Computed values

At the r²SCAN+rVV10 level, a single Mo adatom on Cu(100) with Ni in a quarter of its top layer (remark: this method missed its lab check on metal adatoms; functionals disagree on its spin; the added element's arrangement is assumed) shows an adsorption energy relative to the free atom (negative = bound) of -3.014 eV. At the rev-vdW-DF2 level, the reaction MoH2Cp2* → MoHCp2* + H* on Si-terminated tetragonal MoSi2(112) precovered with 15.7 Si per nm² (1.65 nm² cell) (remark: this method missed its lab check on clean surfaces' barriers; the barrier may be far too high, as the path may not begin at the reactant's lowest pose; the search may have missed a lower arrangement of the layer; the layer is metastable) shows an apparent activation barrier, referenced to the gas-phase reactant of -0.58 eV. According to transition-state theory on optB88-vdW//r²SCAN+rVV10 (no better than guessing on published processes), the initial uptake of tetrakis(dimethylamido)hafnium with no inhibitor on bare W(110) versus amorphous Si3N4 with 4.3 F and 4.3 NH per nm² (precursor partial pressure 10 Pa) (remark: r2SCAN+rVV10 missed its lab check on sticking probabilities; first steps on ideal surfaces, not a film's selectivity; one patch of a glass that a learned potential made; the slab has a lower form; this approach missed its lab check on selectivity; uptake on W(110) may be too high) has a log10 of the uptake rate on W(110) over that on fluorinated Si3N4 (150 °C) of 0.3. According to LAK + Boltzmann transport, Al-terminated CsCl-type RuAl(100) with 7.7 O atoms per nm², deposited at random and annealed (2-sample average, 142 Å² lateral cell) (remark: the same calculation in r2SCAN missed its lab check on pure metals; a wider cell would probably scatter more) has a degree of diffuse electron scattering, 1 - p (0 when purely specular) of 0.531 and a slope of film resistivity versus inverse thickness per surface, thick-film limit of 4.36 μΩ cm nm.